compound & space group & functional & remark & highest optical phonon frequency at Γ [cm-1] \\
\hline
V$_5$Pd & C2/m, monoclinic & PET-OMAD-S (machine-learned potential) & without LO-TO splitting & 310 \\